1. In2GaBNP3 (P1), +1% biaxial strain in the (010) plane: GGA-PBEsol energy relative to the unstrained cell 1.953 meV/atom, mean in-plane stress, positive in tension 1.875 GPa
2. CoAu5 (Cmmm), on the lattice of CoPt5: GGA-PBEsol (remark: doubtful) density of states within about 0.2 eV of the Fermi level 0.902 states/eV per atom